First-principles data

formula & space group & case & method & remark & result \\
\hline
Al$_7$BN$_8$ & Cm & Pt$_{Al}$ defect, atomically ordered alloy, substitution at the 4b Wyckoff site, 4 neighbouring N atoms, average site–N distance 1.90 Å & r2SCAN meta-GGA & the spin is unsure & local magnetic moment on the Pt atom in charge state +2, within its PAW sphere 0.12 μB; local magnetic moment on the Pt atom in charge state 0, within its PAW sphere 0.43 μB; local magnetic moment on the Pt atom in charge state -2, within its PAW sphere 0.41 μB \\
LiNbO3-type LiTaO$_3$ & - & Pt$_{Li}$ defect & r2SCAN meta-GGA & the spin is unsure & local magnetic moment on the Pt atom in charge state +6, within its PAW sphere 0.65 μB; local magnetic moment on the Pt atom in charge state +5, within its PAW sphere 0.54 μB; local magnetic moment on the Pt atom in charge state +4, within its PAW sphere 0.34 μB \\